Computed values

[SOGGA] Ca3RhCu (space group Pmmn), (001) surface plane, film thickness 12.9 Å (remark: doubtful: it includes the strain energy of another functional's geometry): surface energy = 0.67 J/m²
[r2SCAN] Ru2Co3Al5 (space group P4/mmm), (101) surface plane, film thickness 11.3 Å: surface energy = 2.92 J/m²